Calculated properties

Lu2N (space group R-3m) was studied in PBEsol, where its ΔH$_f$ equals -1.2 eV/atom. Within optB88-vdW, Zr3Se2Te4 (space group P-3m1) is found to have a ΔH$_f$ of -1.2 eV/atom. SnGe$_2$Si$_2$ (space group R3m, no. 160) was studied in vdW-DF3-opt1 (remark: doubtful: it includes the strain energy of another functional's geometry), where its ΔH$_f$ equals 0.1 eV/atom. Within OFR2, ZrPdTe$_4$ (space group P$\bar{3}$m1, no. 164) is found to have a ΔH$_f$ of -0.6 eV/atom. TaAgZn$_2$ (space group P4mm, no. 99) was studied in PBEsol, where its ΔH$_f$ equals 0.0 eV/atom. ScZrSi$_2$Bi$_2$ (space group P4mm, no. 99) was studied in PBEsol, where its ΔH$_f$ equals -0.5 eV/atom. ZrMoSi4C6 (space group Pmm2) was studied in r²SCAN, where its ΔH$_f$ equals -0.1 eV/atom. Within r²SCAN-L, Ag$_3$Bi (space group Pmmn, no. 59) is found to have a ΔH$_f$ of 0.1 eV/atom.